tetragonal Ca1 Fe1 Mn1 Si2 [I-4m2, no. 119], Pt_{Fe}, sublattice concentration 1/5
functional: hybrid DFT (HSE06)
density of states within about 0.4 eV of the Fermi energy: 0.375 states/eV per atom
near-EF spin polarization: 5.63 %
net spin magnetization integrated over the cell: 26.35 Bohr magnetons
largest local spin magnetic moment μ_spin: 3.612 Bohr magnetons

Sr4RhAg, (010) film, about 14 Å thick (on the ordered crystal's own axes)
functional: HSEsol
density of states within about 0.2 eV of the Fermi energy: 0.557 states/eV per atom

In12GaSn3 [P4/mmm], neutral Ga interstitial, 32-atom cell
functional: DFT (LDA)
density of states within about 0.4 eV of the Fermi energy: 0.494 states/eV per atom

orthorhombic O2 Se1 [Pmc2_1, no. 26]
functional: evGW@r2SCAN
strong-absorption onset (α = 10 μm⁻¹): 6.916 eV
reflectivity at 589 nm: 9.864 %
refractive index at 589 nm: 1.916
k (589 nm): 0.000
refractive index at 193 nm: 2.481
k (193 nm): 0.000
observed: O2 Se1 (P42/mbc): refractive index = 1.76 (at 589 nm)

β-PbO2 (100) [P4_2/mnm, no. 136], 7.5 Å thick film
functional: N12
electron affinity χ: 6.99 eV

tetragonal Ni1 Pt1 (001) [I4_1/amd, no. 141], 3.8 Å thick film
functional: DFT-PBEsol
E_vac − EF: 5.56 eV

monoclinic Ge3 N8 Si2 Sn1 [C2/m, no. 12], V_{Ge}^0 (4-fold site), 28-atom supercell, elemental reference states
functional: PET-OMat-S (machine-learned potential)
formation energy: 7.18 eV

orthorhombic La1 P1 Se1 [Pnma, no. 62]
functional: hybrid DFT (HSE06)
calculated Eg^dir: 0.401 eV

rhombohedral Cs1 S2 Sm1 (11-20) [R-3m, no. 166], 4.2 Å thick film
functional: DFT (r2SCAN)
largest local spin magnetic moment μ_spin: 5.147 Bohr magnetons

monoclinic Pb6 S2 Se1 Te3 [C2, no. 5], V_{S}^0 (site 2 of 2), 36-atom supercell
functional: hybrid DFT (HSE06)
calculated E_LUMO − E_HOMO: 0.181 eV

CaZnPtGe2 [I-4m2], (100) surface, 4.2 Å film
functional: DFT-PBEsol
remark: doubtful
density of states within about 0.2 eV of the Fermi energy: 0.401 states/eV per atom

tetragonal Ga1 Ru5 Zr4 [P4/mmm, no. 123], V_{Ru}^0 (site 3 of 3), 40-atom supercell
functional: DFT-PBEsol
density of states within about 0.4 eV of the Fermi energy: 0.333 states/eV per atom

Ag4CuIn [P4/mmm], Pd substituting for Ag (13-fold site), 1 in 16
functional: hybrid DFT (HSE06)
density of states within about 0.4 eV of the Fermi energy: 0.263 states/eV per atom

tetragonal Al2 Mo2 Ti1 (100) [P4/mbm, no. 127], 6.7 Å thick film
functional: DFT-PBEsol
density of states within about 0.2 eV of the Fermi energy: 0.896 states/eV per atom

monoclinic Ni3 Pd1 (010) [C2/m, no. 12], 7.7 Å thick film
functional: hybrid DFT (HSE06)
remark: doubtful: the cells may be in different spin or electronic states, so their differences needn't come from the stated change
E_vac − EF: 4.12 eV

Hf4RuRh3 [I4/mmm], (100) surface, 6.8 Å film
functional: HISS
calculated energy gap: 0.00 eV